According to r2SCAN+rVV10, the reaction Si-H* + Mo(cht)(CO)3 → Si-Mo(CO)3(cht·H)* (Mo(cht)(CO)3 = tricarbonyl(cycloheptatriene)molybdenum) on H-passivated Si(100)-2×1 with each dimer atom bonded to one H (1.18 nm² cell) has a product-state length of the newly formed H–C bond of 1.16 Å and a product-state length of the newly formed Mo–Si bond of 2.66 Å. At the r2SCAN+rVV10 level, the reaction O-H* + Ru(cymene)(chd) → O-Ru(chd)(cymene·H)* (Ru(cymene)(chd) = (1,3-cyclohexadiene)(p-cymene)ruthenium) on Cu2O(100) with 5.6 bridging OH/nm² (model of native copper oxide) (1.43 nm² cell) shows a product-state length of the newly formed H–C bond of 1.10 Å and a product-state length of the newly formed Ru–O bond of 2.17 Å. At the r2SCAN+rVV10 level, the reaction O-H* + Ru(C6H6)(chd) → O-Ru(chd)(C6H6·H)* (Ru(C6H6)(chd) = (benzene)(1,3-cyclohexadiene)ruthenium) on methylated a-SiO2 (SiOCH model) with 2.8 Si-CH3 and 1.4 OH per nm² (1.45 nm² cell) (remark: one patch of a glass that a learned potential made; the slab may have a lower form) shows a product-state length of the newly formed H–C bond of 1.09 Å and a product-state length of the newly formed Ru–O bond of 2.10 Å. According to r2SCAN+rVV10, the reaction O-H* + Mo(cht)(CO)3 → O-Mo(CO)3(cht·H)* (Mo(cht)(CO)3 = tricarbonyl(cycloheptatriene)molybdenum) on amorphous TiO2 with 4.1 OH per 100 Å² of surface (1.46 nm² cell) (remark: one patch of a glass that a learned potential made) has a product-state length of the newly formed H–C bond of 1.09 Å and a product-state length of the newly formed Mo–O bond of 2.10 Å. According to r2SCAN+rVV10, the reaction O-H* + Ru(dmbd)(CO)3 → O-Ru(CO)3(dmbd·H)* (Ru(dmbd)(CO)3 = tricarbonyl(2,3-dimethylbutadiene)ruthenium) on β-Si3N4(0001) with 6.0 OH and 6.0 NH per nm² (1.50 nm² cell) (remark: the slab has a lower form) has a product-state length of the newly formed H–C bond of 1.08 Å and a product-state length of the newly formed Ru–O bond of 2.16 Å. According to r2SCAN+rVV10, the reaction O-H* + Ru(PhEt)(Et-chd) → O-Ru(Et-chd)(PhEt·H)* (Ru(PhEt)(Et-chd) = (1-ethyl-1,4-cyclohexadiene)(ethylbenzene)ruthenium) on amorphous WO3, OH coverage 4.1 nm⁻² (native WOx model) (1.46 nm² cell) (remark: one patch of a glass that a learned potential made; the path runs on past a lower product) has a product-state length of the newly formed H–C bond of 1.09 Å and a product-state length of the newly formed Ru–O bond of 2.22 Å. At the r2SCAN+rVV10 level, the reaction O-H* + Ru(cymene)(chd) → O-Ru(cymene)(chd·H)* (Ru(cymene)(chd) = (1,3-cyclohexadiene)(p-cymene)ruthenium) on amorphous Al2O3 with 7.2 OH per 100 Å² of surface (1.11 nm² cell) (remark: one patch of a glass that a learned potential made; the slab has a lower form) shows a product-state length of the newly formed H–C bond of 1.09 Å and a product-state length of the newly formed Ru–O bond of 2.26 Å. According to r2SCAN+rVV10, the reaction H2(g) + Cl* → H* + HCl(g) (exchange with a surface group; the two bonds swap partners) at a surface C atom on otherwise H-terminated 4H-SiC(000-1) (a neighbouring C bears H, 0.98 nm² cell) has a bond distance of the new H-C bond in the product state of 1.10 Å.